Simulation summary

At the DD-RSH-CAM with spin-orbit coupling level, Li4ZnTeO6 in C2 shows a calculated smallest vertical gap relative to the band gap Eg, both from DD-RSH-CAM of 0.19 eV. According to DD-RSH-CAM with spin-orbit coupling, ferroelectric lithium tantalate has a calculated smallest vertical gap relative to the band gap Eg, both from DD-RSH-CAM of 0.02 eV. According to DD-RSH-CAM with spin-orbit coupling, fluorite cadmium fluoride has a calculated smallest vertical gap relative to the band gap Eg, both from DD-RSH-CAM of 0.63 eV. At the DD-RSH-CAM with spin-orbit coupling level, Cd3TeO6 in R-3 shows a calculated smallest vertical gap relative to the band gap Eg, both from DD-RSH-CAM of 0.05 eV. At the DD-RSH-CAM level, grossite (calcium dialuminate) shows a calculated smallest vertical gap relative to the band gap Eg, both from DD-RSH-CAM of 0.00 eV. At the DD-RSH-CAM with spin-orbit coupling level, ordered Hg0.5Cd0.5S in P3m1 shows a calculated smallest vertical gap relative to the band gap Eg, both from DD-RSH-CAM of 0.00 eV. According to DD-RSH-CAM, cubic antiperovskite lithium oxychloride has a calculated smallest vertical gap relative to the band gap Eg, both from DD-RSH-CAM of 0.00 eV. At the DD-RSH-CAM with spin-orbit coupling level, Ag2SiTe2Se in Cmc21 shows a calculated smallest vertical gap relative to the band gap Eg, both from DD-RSH-CAM of 0.25 eV. At the DD-RSH-CAM with spin-orbit coupling level, Mg3Se2S in P-3m1 shows a calculated smallest vertical gap relative to the band gap Eg, both from DD-RSH-CAM of 0.86 eV. At the DD-RSH-CAM with spin-orbit coupling level, Y6UO12 in R-3 shows a calculated smallest vertical gap relative to the band gap Eg, both from DD-RSH-CAM of 0.04 eV. At the DD-RSH-CAM level, praseodymium orthovanadate (PrVO4) in I4_1/amd (remark: 4f levels left out) shows a calculated smallest vertical gap relative to the band gap Eg, both from DD-RSH-CAM of 0.00 eV. At the DD-RSH-CAM with spin-orbit coupling level, Sr2La2O5 in Cmcm shows a calculated smallest vertical gap relative to the band gap Eg, both from DD-RSH-CAM of 0.09 eV.